r2SCAN ΔSCF on r2SCAN+rVV10 geometries run on hydroxylated (001) surface of anatase TiO₂ with 4.7 terminal OH groups per nm², surface Ti atom (bonded to 5 O, and to I of the adsorbate; 1.6 Å below the adsorbate-free surface's top heavy atom; one of 3 alike) beside intact adsorbed HfI4, adsorption density 0.78 nm⁻² (remark: its lab check passed, but had no case like this; the real surface's full reconstruction is left out; less sure, as electrons probably drifted into a level that the hole pulls down; less sure for a transition metal in a compound) finished: Ti 2p3/2 CLS relative to the substrate component = -0.43 eV, relaxation contribution to the Ti 2p3/2 chemical shift with respect to the substrate peak = -0.14 eV
PBEsol ΔSCF on r2SCAN+rVV10 geometries run on clean C54 TiSi₂(001) surface, surface Ti atom (bonded to 8 Si, and to Cl of the adsorbate; 0.1 Å above the adsorbate-free surface's top heavy atom; one of 2 alike) beside reacted SOCl2 (split into S (on Si and Ti), O (on Si and Ti) and 2 × Cl (on Ti)), adsorption density 0.64 nm⁻² (remark: its lab check passed, but had no case like this; the thin slab distorts; the surface is metastable, as it has a lower form; other products may be lower) finished: Ti 2p3/2 CLS relative to the substrate component = 0.80 eV
r2SCAN ΔSCF on r2SCAN+rVV10 geometries run on pristine TiN (100) facet, surface Ti atom (bonded to 5 N, and to C of the adsorbate; 0.1 Å below the adsorbate-free surface's top heavy atom) beside the adsorbed product of the step W(CO)6 → W(CO)5* + CO*, adsorption density 0.86 nm⁻² (remark: its lab check passed, but had no case like this; the program warned about the relaxation's electronic state; the product may have lower forms) finished: Ti 2p3/2 CLS relative to the substrate component = -0.08 eV, Ti 2p3/2 XPS shift due to initial-state effects, measured from the substrate's own peak = -0.10 eV, relaxation contribution to the Ti 2p3/2 chemical shift with respect to the substrate peak = 0.02 eV
r2SCAN ΔSCF on r2SCAN+rVV10 geometries run on pristine InP (110) facet, Ti atom (in C6H18N3Ti; bonded to 3 N, and to P of the surface) of the adsorbed product of the step Ti(NMe2)4 → Ti(NMe2)3* + NMe2*, adsorption density 0.68 nm⁻² (remark: not checked against measurements; the product may have lower forms; less sure, as electrons probably drifted into a level that the hole pulls down; less sure for a transition metal in a compound) finished: core-level Ti 2p3/2 binding-energy shift (relative to Ti bonded to 4 N in gaseous Ti(NMe2)4) = 0.23 eV, final-state (screening) part of the Ti 2p3/2 shift (relative to Ti bonded to 4 N in gaseous Ti(NMe2)4) = -1.98 eV
RPBE ΔSCF on r2SCAN+rVV10 geometries run on adsorbate-free Pt(111), Ti atom (in Cl2Ti; bonded to 2 Cl, and to 4 Pt of the surface) of the adsorbed product of the step TiCl3* → TiCl2* + Cl* (earlier: TiCl4 dissociates at its bond to Cl), adsorption density 0.94 nm⁻² (remark: not checked against measurements; the program warned about the relaxation's electronic state; the product may have lower forms; less sure for a transition metal in a compound) finished: EB(Ti 2p3/2) + Φ(adsorbate-free surface) − EB(Ti 2p3/2 of Ti bonded to 4 Cl in gas-phase TiCl₄) = -3.98 eV
PBEsol ΔSCF on r2SCAN+rVV10 geometries run on adsorbate-free Ir(111), Ti atom (in C6H18N3Ti; bonded to 3 N, and to 3 Ir of the surface) of the adsorbed product of the step Ti(NMe2)4 → Ti(NMe2)3* + NMe2*, adsorption density 0.98 nm⁻² (remark: not checked against measurements; the product may have lower forms; less sure for a transition metal in a compound) finished: core-level Ti 2p3/2 binding-energy shift (relative to Ti bonded to 4 N in gaseous Ti(NMe2)4, after adding the adsorbate-free surface's work function) = 0.04 eV